Computed values

crystal; symmetry; system; functional; remark; formation enthalpy [eV/atom]
MnCoCuAl; P4mm; -; DFT (PBE); not the ground state; -0.16
VAlSe2S2; Pm, monoclinic; 1 + 1 superlattice; DFT-LDA; doubtful: it includes the strain energy of another functional's geometry; -0.79